Simulation summary

A Zn atom (with a share of the trapped electrons; neighbours O at 1.94, 2.10 and 2.13 Å; nearest metal Zn at 2.38 Å; 1.65 Å from the defect) at an O vacancy (charge 0; the missing O was bonded to 4 Zn; nearest metals Zn at 1.6 Å, Zn at 1.7 Å, Zn at 1.9 Å, Zn at 2.4 Å and Zn at 3.1 Å) in amorphous Ga-Zn oxide (Ga:Zn = 1:5) was studied in LAK on r2SCAN geometries (remark: such values missed their lab check; a learned potential made the glass), where its ⁶⁷Zn quadrupole coupling C_Q (eQV_zz/h) equals -25.1 MHz and its asymmetry parameter of the nuclear quadrupole interaction equals 0.70.

Vacancy-assisted palladium migration in cubic IrAl in Pm-3m, cubic (on Ir's site, paired with a vacancy of Ir) was studied in optB86b-vdW on r2SCAN geometries (remark: not checked against measurements), where its solute–vacancy binding energy (positive = attractive) equals -0.05 eV.

Within optB88-vdW//rev-vdW-DF2, the reaction Ir(MeCp)(chd)* → Ir(MeCp)* + chd* on Ir(211) precovered with 1.6 (MeCp) per nm² (1.82 nm² cell, chd: 1,3-cyclohexadiene) (remark: the same calculation in rev-vdW-DF2 missed its lab check on clean surfaces' barriers; an adsorbate's ring lies on the surface, and has nearly left its metal) is found to have an E_TS − E_IS, with the adsorbed reactant as initial state of 1.19 eV.

Within r2SCAN molecular dynamics, the recoil ejection of SiBr from the surface of HBr-modified Si(100) (3.4 HBr nm⁻² added to the bare p(2×2) buckled-dimer surface) (kick along the outward normal to the group SiBr as a whole, which has 3 Si-Si bonds to the surface and whose Si lies 2.07 Å below the highest atom, 1.18 nm² cell at 0 K, one trajectory after a recoil of 19.03 eV) is found to have a normal component of the SiBr kinetic energy after 72.39 fs of 9.62 eV, a normal component of the SiBr kinetic energy after 84.35 fs of 8.93 eV, a normal component of the SiBr kinetic energy after 96.89 fs of 8.44 eV, a normal component of the SiBr kinetic energy after 109.94 fs of 8.07 eV and a normal component of the SiBr kinetic energy after 123.14 fs of 7.90 eV.

A tin-for-silicon substitution complexed with a silicon vacancy in α-quartz silicon dioxide in P3221, trigonal (net spin 0 μB at charge -2 and 1 μB at charge -3) was studied in HISS (remark: the same atoms are lower as another defect; a lower electronic state was found; it has rearranged away from the named sites; one charge is never the lowest (negative U); an unsure charge correction; such values missed their lab check), where its Franck-Condon photoionization energy for electron release from charge -3 equals 7.45 eV and its vertical emission energy for radiative capture of a hole by the defect in charge state -3 equals 1.53 eV.

Within optB88-vdW//rev-vdW-DF2, SiH2I adsorbed on Si-terminated NiSi2(111) precovered with 15.6 Ni per nm² (1.15 nm² cell) (remark: the same calculation in rev-vdW-DF2 missed its lab check on clean surfaces) is found to have a ΔE_f (vs. SiH4(g), HI(g), H2(g)) of -2.66 eV and a coverage-induced change in adsorption energy from the clean surface (positive if weaker) of -1.03 eV.

Within ωB97M-V/C-PCM//B3LYP-D4, Ge–Si bond oxidation by aqueous H2O2/NH3 in the GeH(SiH3)2-SiH3 cluster model of SiGe (3 further explicit waters, etchant at 1 mol/L, its parts already together, multistep oxidation) (remark: this method missed its lab check) is found to have a Gibbs free energy of association of the separated reactants into the reactant complex at 25 °C of 40.6 kJ mol⁻¹, a ΔG‡(TS1) vs. separated reactants (Si–O formation, 25 °C) of 67.8 kJ mol⁻¹, a G_rel (intermediate, scissile bond intact, 25 °C, zero at separated reactants) of 57.1 kJ mol⁻¹, a Gibbs energy of the second transition state relative to the separated reactants (Ge-O forms, Ge-Si breaks, O-O breaks and 2 H transfers, 25 °C) of 83.0 kJ/mol and a Gibbs free energy of the product complex relative to the separated reactants at 25 °C of -371.7 kJ mol⁻¹.

Within RPBE//r2SCAN+rVV10, the removal of one surface atom as Ru(g) on initially bare Ru(10-10), after adsorbing 13.1 S per nm² (0.92 nm² cell) (remark: not checked against measurements; a rebuilt layer, which a real surface needn't reach; an upper bound; r2SCAN+rVV10's magnetism here may be an artefact) is found to have an energy of removal at the most favourable site found, using surface ligands where any are needed of 6.93 eV.

Within r2SCAN + T-matrix and Boltzmann transport, a cobalt-for-boron substitution in cubic boron nitride (neutral, 2 unpaired electrons, 1e20 defects/cm³) (remark: this method missed its lab check; leaves out scattering by the defect's spin or reorientation; rough, as its electronic state depends on the k-points; the force constants are rough) is found to have a lattice contribution to thermal conductivity at 300 K including boundary scattering with L_b = 20 nm of 52.9 W/(m K), a lattice contribution to thermal conductivity at 300 K including boundary scattering with L_b = 100 nm of 116 W/(m K) and a lattice contribution to thermal conductivity at 300 K including boundary scattering with L_b = 1000 nm of 181 W/(m K).

The recoil ejection of Mg from the surface of Cl-modified MgO(100) (O → 2 Cl, 2.8 per nm²), initially bare (kick along the outward normal to the Mg atom, which has 1 Mg-O and 3 Mg-Cl bonds to the surface and lies 0.40 Å below the highest atom, 1.41 nm² cell at 0 K) was studied in r2SCAN molecular dynamics (remark: not checked against measurements; from the kinematics of one elastic head-on hit from behind, so not a sputtering threshold), where its He ion energy at which the maximum energy transfer equals the threshold recoil energy equals 21.8 eV, its Ne ion energy at which the maximum energy transfer equals the threshold recoil energy equals 10.7 eV, its Ar ion energy at which the maximum energy transfer equals the threshold recoil energy equals 11.3 eV, its Kr ion energy at which the maximum energy transfer equals the threshold recoil energy equals 15.2 eV, its Xe ion energy at which the maximum energy transfer equals the threshold recoil energy equals 20.1 eV and its incident e⁻ energy at the onset of ejection by direct momentum transfer equals 106 keV.

Within r2SCAN, an O atom (bonded to 1 In and 2 Ga; 3.96 Å from the defect) at an O vacancy holding two H (charge 0; as two H on metals; the missing O was bonded to 2 In and 1 Ga; nearest metals Ga at 1.7 Å, In at 2.2 Å, In at 2.2 Å, In at 3.6 Å and Ga at 3.7 Å) in indium gallium oxide (amorphous, 1 In per 1 Ga) (remark: not checked against measurements; a learned potential made the glass; with the core hole its sign may differ) is found to have an O 1s binding energy shift without final-state effects, relative to the O average in the defect-free film of -0.12 eV and a defect-induced initial-state shift in the O 1s binding energy of the same atom of 0.01 eV.

Within BEEF-vdW on rev-vdW-DF2 geometries, an ordered monolayer of the phosphonic acid C8H19O3P (R-PO(OH)2 → RPO3H* + ½ H2, R = octyl) on bare Pt(111) (remark: not checked against measurements; a small difference, which magnifies errors; at one density or more, includes a rearrangement of the surface) is found to have a ΔE per added molecule (3.75 → 4.28 molecules/nm², ΔE < 0 favorable) of -0.1 eV and a ΔE per added molecule (4.28 → 5.00 molecules/nm², ΔE < 0 favorable) of 0.0 eV.

The V_B–F complex in hexagonal ZrB2 (zirconium boride) in P6/mmm, hexagonal (F next to 3 Zr and 4 B, including the vacancy's formation, F taken from F2 gas, removed B referred to the pure element) was studied in r2SCAN+rVV10 on rescaled r2SCAN geometries (remark: not checked against measurements), where its E_sol (no ZPE) equals 2.48 eV and its E_sol incl. r2SCAN ZPE equals 2.53 eV.

Al on the Ir site at the coincidence interface between IrAl(110) and O-terminated α-quartz SiO2(0001) (one antisite atom per 1.27 nm², matched at 10:6 surface cells, rotated by 0°, SiO2 strained by 1.4% and -0.6%) was studied in RPBE (remark: the same calculation in r2SCAN missed its lab check; an idealized interface, with no sites tried inside the SiO2; the partner has distorted; the conductor would break within itself first; the fracture surfaces are metastable; the bare oxygen-rich face may have a lower form), where its Rice–Wang ΔW_sep per antisite atom (IrAl fracture surface, < 0 embrittling) equals 0.70 eV.

Within r2SCAN ΔSCF on r2SCAN+rVV10 geometries, an N atom (bonded to 2 C and Ta, and to Hf of the surface; one of 2 alike) of intact adsorbed Ta(NMe2)5 on clean m-HfO2(-111) (coverage 0.76 per nm²) (remark: not checked against measurements; partly dissociated, with a bond stretched by over 18%) is found to have a shift of the N 1s binding energy relative to N bonded to 2 C and Ta in gaseous Ta(NMe2)5, mean over 5 alike atoms of -0.06 eV, an initial-state part of the N 1s shift relative to N bonded to 2 C and Ta in gaseous Ta(NMe2)5, a mean over 5 such atoms of 0.93 eV and a ΔE_FS(N 1s) relative to N bonded to 2 C and Ta in gaseous Ta(NMe2)5, mean over 5 such atoms of -0.99 eV.

a dangling bond on Si bonded to two C and one O, near the interface between SiO2 and the underlying 3C-SiC(001) (0.8 Å into the 3C-SiC from interface 1, total charge 0, reaction: Si• + H2O → Si-OH + H) was studied in HISS (remark: one path at one site in one model; the bonds that change differ from those named; the products have a lower arrangement; not checked against measurements), where its relative energy of the final state (zero: separated neutral dangling bond and H2O gas molecule) equals 1.49 eV.

Within PBEsol, an individual Zn atom on the (111) surface of Rh (unreacted with the surface) (remark: the same calculation in r2SCAN+rVV10 missed its lab check) is found to have an E_b = E_slab + E_atom − E_slab+atom of 2.00 eV.

Within TASK, an As dangling bond (backed by one As, one Ga and one In) with Se in place of the As near the interface of Al2O3 on As-terminated In0.5Ga0.5As(001) (0.9 Å into the In0.5Ga0.5As from interface 1, the upper As-terminated (001) face of In0.5Ga0.5As against Al2O3) (remark: one site in one model; one charge is only metastable; includes a wider rearrangement of the stack; the same calculation in HSE06 missed its lab check) is found to have a Fermi level position above the In0.5Ga0.5As VBM where the stable charge state changes between -1 and -2 of -0.14 eV.

Within r2SCAN on HSE06 geometries, an aluminum-for-silicon substitution complexed with a boron-for-carbon substitution in 4H-carborundum (4H polytype, charge -1, spin 1/2, on the hexagonal site of Si and the quasi-cubic site of C, about Cs symmetry, nucleus: C with 4 Si at 1.88 to 1.90 Å, 2.99 Å from the atom with the most spin) (remark: in a test radical the isotropic part was over 25% off the all-electron value) is found to have a ¹³C Fermi contact term a of 17.1 MHz and a dipolar ¹³C hyperfine coupling constant T (A∥ = a_iso + 2T) of 4.18 MHz.

Within r2SCAN+rVV10, the band of the antisymmetric C-H stretch of CH3 bonded to C (mixed with the C-H stretch of CH2 bonded to two C; 2 modes per cell) at the reacting site after the step O-H* + Si(nPr)Cl3 → O-Si(nPr)Cl2* + HCl on hydroxyl-terminated α-Al2O3(0001) (15.3 μ-OH/nm²) (1.4 nm² cell) (remark: not checked against measurements; the product may have lower forms) is found to have an infrared band strength per cell for out-of-plane polarisation of 11 km/mol.

Vacancy-assisted cadmium migration in hexagonal TaSi2 (tantalum disilicide) in P6222, hexagonal (on Si's site, paired with a vacancy of Si) was studied in RPBE on r2SCAN geometries (remark: the same calculation in r2SCAN missed its lab check), where its diffusion activation energy at constant vacancy concentration equals 0.79 eV.

Within r2SCAN, a magnesium-for-zinc substitution complexed with an interstitial lithium atom in ZnO (zinc(II) oxide) (charge +1, Cs symmetry, local vibrational mode: the 5th highest of 5, in a phonon gap) (remark: its lab check passed, but had no case like this) is found to have a harmonic isotope shift for ⁷Li → ⁶Li substitution at the defect Li site of 0.6 cm^-1, a Δω_harm (²⁴Mg → ²⁶Mg at the defect Mg) of -4.3 cm^-1 and a harmonic isotopic shift on replacing ¹⁶O with ¹⁸O at a site 1.92 Å from the defect's Li of -3.1 cm^-1.

The band of the symmetric C-H stretch of CH3 bonded to Si (the lower in wavenumber of 2 such; one mode per cell) at the reacting site after the step SiMe3(NMe2) → SiMe3* + NMe2* on bare GaN(10-10) (1.0 nm² cell) was studied in rev-vdW-DF2 (remark: the product may have lower forms), where its ν̃_harm equals 2888 cm^-1.

Within ωB97X-D3(BJ), the gas-phase insertion Mo((CH3)3CN)2Cl2 + SiF2 → Mo((CH3)3CN)2(SiClF2)Cl is found to have an entropy change of the reaction at 298 K and 1 bar of -178.1 J/(mol K) and a ΣZPE(products) − ΣZPE(reactants) of 8.2 kJ mol⁻¹.

Within r2SCAN, the 11 O atoms (those within 4 Å of the defect) at an O vacancy (charge +2; the missing O was bonded to 3 In; nearest metals In at 2.0 Å, In at 2.5 Å, In at 3.4 Å, In at 3.5 Å and In at 3.7 Å) in indium zinc oxide (amorphous, 2 In per 1 Zn) (remark: not checked against measurements; a learned potential made the glass; without the cell's charged background, about 0.2 eV higher per unit of positive charge) is found to have a mean initial-state O 1s core-level shift (CLS) in binding energy vs. the same atoms without the defect of 0.07 eV.

Within r2SCAN+rVV10 on rescaled r2SCAN geometries, the N–vacancy complex in hexagonal Re (rhenium) in P63/mmc, hexagonal (vacancies in equilibrium, under 1 bar of N2, if no compound forms) (remark: not checked against measurements) is found to have a log10 of the nitrogen solubility (atoms per host atom) at 100 °C of -36.9, a log10 of the nitrogen solubility (atoms per host atom) at 400 °C of -22.1 and a log10 of the nitrogen solubility (atoms per host atom) at 800 °C of -15.2.

An O atom (bonded to 1 Ga and 3 Zn; 2.92 Å from the defect) at an O vacancy with one H 3.4 Å away (charge -1; as H on metal; the missing O was bonded to 1 Ga and 2 Zn; the metals nearest to the vacant site are Zn at 1.6 Å, Zn at 1.7 Å, Zn at 2.1 Å, Zn at 2.2 Å and Zn at 3.3 Å) in amorphous InGaZnO_x (In/Ga/Zn molar ratio 1/1/4) was studied in LAK on r2SCAN geometries (remark: such values missed their lab check; a learned potential made the glass; it may ionize in a larger cell; metals trap two of the electrons, and in HSE06 such forms are almost never as stable as charge +1; includes a lasting rearrangement of the glass), where its ¹⁷O quadrupole coupling constant (C_Q) equals -2.45 MHz.

A Zn atom (bonded to 2 C, and to 4 W of the surface) of intact adsorbed ZnEt2 on clean (110) surface of tungsten (coverage 0.88 per nm²) was studied in r2SCAN ΔSCF on r2SCAN+rVV10 geometries (remark: not checked against measurements; at best metastable, as a reacted form is lower), where its work-function-corrected Zn 2p3/2 core-level shift relative to Zn bonded to 2 C in gaseous ZnEt2 (adsorbate-free surface Φ added) equals -2.36 eV, its initial-state part of the Zn 2p3/2 shift (relative to Zn bonded to 2 C in gaseous ZnEt2, after adding the adsorbate-free surface's work function) equals 1.02 eV and its final-state (screening) part of the Zn 2p3/2 shift (relative to Zn bonded to 2 C in gaseous ZnEt2, after adding the adsorbate-free surface's work function) equals -3.38 eV.

A substitutional zirconium dopant complexed with a single vacancy in Ni (nickel) (in the lowest form on its migration path) was studied in RPBE, where its m_loc (solute) equals -0.2 Bohr magnetons and its defect-induced magnetic moment change ΔM equals -4.3 Bohr magnetons.

Within r2SCAN+rVV10, the etch step (*Ge)GeCl3 + H2O(g) → *GeH + GeCl3(OH)(g) (H2O breaking the last Ge-Ge back bond) on H-Ge(111) surface with each top Ge atom singly terminated (1.25 nm² cell) is found to have a difference in outward supercell dipole between the transition state and the starting surface (TS minus surface) of 0.64 e Å, a partial atomic charge (Hirshfeld) of the reacting O in the transition structure of -0.16 e, a partial atomic charge (Hirshfeld) of the reacting H in the transition structure of 0.06 e and an outward surface dipole change per cell from before to after the step, with any gas-phase product removed of 0.45 e Å.

MgZnO2, Pmc2₁ phase, with 12.5% of Mg replaced by Nb (2.6 × 10^21 cm^-3) (ordered alloy, periodic array of neutral dopants, at the undoped r2SCAN lattice, no spin-orbit coupling) was studied in TASK on r2SCAN geometries (remark: the same calculation in HSE06 missed its lab check), where its optical band gap widening of the undoped host with the same number of electrons in the rigid-band model equals 1.508 eV, its optical effective mass m*_opt from rigidly filling the undoped host's conduction band with as many electrons equals 0.599 mₑ and its rigid-band unscreened plasma energy of the pristine host at equal electron density equals 2.47 eV.

Within r2SCAN+rVV10, one H2O molecule in amorphous-phase As2Se3 (at one cell's lowest site, centred 3.11 Å from the nearest atom of the undisturbed glass, closest contact H to Se 2.57 Å, at rest) (remark: a learned potential made the glass) is found to have a net Bader charge on the molecule of -0.04 e, a greatest distance between bonded atoms of the molecule of 0.975 angstrom, a maximum atomic displacement of the glass of 0.51 angstrom and a strain energy stored in the glass of 0.05 eV.